When the reaction MoO2(acac)2 → MoO(acac)2* + O* (MoO2(acac)2 = bis(acetylacetonato)dioxomolybdenum) on W (110), bare (A = 1.48 nm², P = 10 Pa) is calculated with transition-state theory on rev-vdW-DF2//r2SCAN+rVV10 (remark: this method missed its lab check on sticking probabilities; a higher saddle may lie on the way; a structure isn't fully relaxed; other bonds change too; the adsorbed molecule has a nearly broken bond; the saddle may be that of another motion; with estimated vibrations), the log10 of the net turnover frequency in s⁻¹ at 150 °C, neglecting competing reactions is 4.2, the log10 of the net turnover frequency in s⁻¹ at 250 °C, neglecting competing reactions is 4.1, the log10 of the net turnover frequency in s⁻¹ at 350 °C, neglecting competing reactions is 4.1 and the log10 of the net turnover frequency in s⁻¹ at 450 °C, neglecting competing reactions is 4.0.
We ran transition-state theory on r2SCAN+rVV10 on the reaction O-H* + Ru(C6H6)(chd) → O-Ru(C6H6)(chd·H)* (Ru(C6H6)(chd) = (benzene)(1,3-cyclohexadiene)ruthenium) on amorphous SiO$_2$ with a methylated surface, used as a model of SiOCH, having 2.8 Si-CH$_3$ and 1.4 OH per square nanometer (A = 1.45 nm², P = 10 Pa) (remark: this method missed its lab check on sticking probabilities; a lower path may exist; one patch of a glass that a learned potential made; the product can fall back, so it assumes a further step that takes 1 s; the slab may have a lower form) and found that its log10 of the net turnover frequency in s⁻¹ at 150 °C, neglecting competing reactions is -8.2, its log10 of the net turnover frequency in s⁻¹ at 250 °C, neglecting competing reactions is -9.6, its log10 of the net turnover frequency in s⁻¹ at 350 °C, neglecting competing reactions is -10.6 and its log10 of the net turnover frequency in s⁻¹ at 450 °C, neglecting competing reactions is -11.3.
We ran transition-state theory on ωB97M-V//r2SCAN+rVV10 on the reaction Ru(tmm)(CO)3 → Ru(tmm)(CO)2* + CO (Ru(tmm)(CO)3 = tricarbonyl(trimethylenemethane)ruthenium) at a full inhibitor layer of butylamine (bound by BuNH2 → C4H11N*; 1.7 per nm²) on NH$_2$/NH-terminated amorphous Si$_3$N$_4$ (4.3 NH$_2$/nm², 4.3 NH/nm²) (A = 1.16 nm², P = 10 Pa) (remark: not checked against measurements; an unconfirmed saddle; its edge-sharing tetrahedra may be unusually reactive; one patch of a glass that a learned potential made; the reference layer relaxed to a lower form; the slab has a lower form; with estimated vibrations) and found that its log10 of the net turnover frequency in s⁻¹ at 150 °C, neglecting competing reactions is -12.5, its log10 of the net turnover frequency in s⁻¹ at 250 °C, neglecting competing reactions is -10.1 and its log10 of the net turnover frequency in s⁻¹ at 350 °C, neglecting competing reactions is -8.5.
We ran transition-state theory on HSE06-D3(BJ)//r2SCAN+rVV10 on the reaction O-H* + Mo(NtBu)2(NMe2)2 → O-Mo(NtBu)2(NMe2)* + HNMe2 (Mo(NtBu)2(NMe2)2 = bis(tert-butylimido)bis(dimethylamido)molybdenum) at a full inhibitor layer of aniline (bound by aniline + OH* → C6H6N* + H2O; 4.5 per nm²) on amorphous Al2O3 with 7.2 OH per nm² (1.11 nm² cell, gas at 10 Pa) (remark: not checked against measurements; a surface atom is drawn up, over an unknown barrier; crowded by its periodic images; from a constrained structure, not a true saddle; one patch of a glass that a learned potential made; the final products' energy is unknown; the slab has a lower form; with estimated vibrations) and found that its log10 of the net turnover frequency in s⁻¹ at 150 °C, neglecting competing reactions is -121.3, its log10 of the net turnover frequency in s⁻¹ at 250 °C, neglecting competing reactions is -99.2 and its log10 of the net turnover frequency in s⁻¹ at 350 °C, neglecting competing reactions is -84.2.
When the reaction RuO4 → RuO4* (between the inhibitors) at a full inhibitor layer of hexafluoroacetylacetone (enol) (bound by Hhfac → C5HO2F6* + ½ H2; 2.5 per nm²) on Ru (0001), bare (A = 1.57 nm², P = 10 Pa) is calculated with transition-state theory on rev-vdW-DF2//r2SCAN+rVV10 (remark: not checked against measurements; from a constrained structure, not a true saddle; the top may be a constrained point on the way into the layer; with estimated vibrations), the log10 of the net turnover frequency in s⁻¹ at 150 °C, neglecting competing reactions is -5.2, the log10 of the net turnover frequency in s⁻¹ at 250 °C, neglecting competing reactions is -4.1 and the log10 of the net turnover frequency in s⁻¹ at 350 °C, neglecting competing reactions is -3.3.
We ran transition-state theory on optB88-vdW//r2SCAN+rVV10 on the reaction C4H4N* + H2O → pyrrole + OH* at a full inhibitor layer of pyrrole (bound by pyrrole → C4H4N* + ½ H2; 4.0 per nm²) on Cu (111), bare (A = 1.48 nm², P = 10 Pa) (remark: r2SCAN+rVV10 missed its lab check on layers' densities and losses; includes a rearrangement of the surface; other bonds change too; the loss may only thin the layer) and found that its log10 of the net turnover frequency in s⁻¹ at 150 °C, neglecting competing reactions is -1.0, its log10 of the net turnover frequency in s⁻¹ at 250 °C, neglecting competing reactions is 0.3, its log10 of the net turnover frequency in s⁻¹ at 350 °C, neglecting competing reactions is 1.2 and its log10 of the net turnover frequency in s⁻¹ at 450 °C, neglecting competing reactions is 1.7.
When the reaction O-H* + Hf(NMe2)4 → O-Hf(NMe2)3* + HNMe2 (Hf(NMe2)4 = tetrakis(dimethylamido)hafnium) at a full inhibitor layer of pyrrole (bound by pyrrole + OH* → C4H4N* + H2O; 3.3 per nm²), less one molecule per cell, on a-HfO$_2$ slab with 6.7 surface OH per nm² (A = 1.19 nm², P = 10 Pa) is calculated with transition-state theory on rev-vdW-DF2//r2SCAN+rVV10 (remark: not checked against measurements; from a constrained structure, not a true saddle; one patch of a glass that a learned potential made; the top may be a constrained point on the way into the layer; with estimated vibrations), the log10 of the net turnover frequency in s⁻¹ at 150 °C, neglecting competing reactions is -1.6, the log10 of the net turnover frequency in s⁻¹ at 250 °C, neglecting competing reactions is -2.8 and the log10 of the net turnover frequency in s⁻¹ at 350 °C, neglecting competing reactions is -3.5.
When the reaction Ru(tmm)(CO)3 → Ru(tmm)(CO)2* + CO* (Ru(tmm)(CO)3 = tricarbonyl(trimethylenemethane)ruthenium) at a full inhibitor layer of HCOOH (bound by HCOOH → CHO2* + ½ H2; 5.6 per nm²), less one molecule per cell, on bare TiN(100) (1.78 nm² cell, gas at 10 Pa) is calculated with transition-state theory on rev-vdW-DF2//r2SCAN+rVV10 (remark: not checked against measurements; from a constrained structure, not a true saddle; its electronic state is in doubt; the product can fall back, so it assumes a further step that takes 1 s; the top may be a constrained point on the way into the layer; with estimated vibrations), the log10 of the net turnover frequency in s⁻¹ at 150 °C, neglecting competing reactions is -17.0, the log10 of the net turnover frequency in s⁻¹ at 250 °C, neglecting competing reactions is -16.3 and the log10 of the net turnover frequency in s⁻¹ at 350 °C, neglecting competing reactions is -15.9.
We ran transition-state theory on optB88-vdW//r2SCAN+rVV10 on the reaction Ru(EtCp)2 → C14H17Ru* + H* (by C-H scission; Ru(EtCp)2 = bis(ethylcyclopentadienyl)ruthenium) at a full inhibitor layer of (dimethylamino)trimethylsilane (bound by SiMe3(NMe2) + H* → SiC3H9* + C2H7N; 2.5 per nm²) on disordered RuO2 layer on Ru(0001), with 3.8 OH per nm² (a model of ruthenium's native oxide) (1.57 nm² cell, gas at 10 Pa) (remark: not checked against measurements; a product has no bond to the surface, and might desorb; from a constrained structure, not a true saddle; its electronic state is in doubt; one patch of a glass that a learned potential made; the product can fall back, so it assumes a further step that takes 1 s; with estimated vibrations) and found that its log10 of the net turnover frequency in s⁻¹ at 150 °C, neglecting competing reactions is -31.5, its log10 of the net turnover frequency in s⁻¹ at 250 °C, neglecting competing reactions is -28.4 and its log10 of the net turnover frequency in s⁻¹ at 350 °C, neglecting competing reactions is -26.3.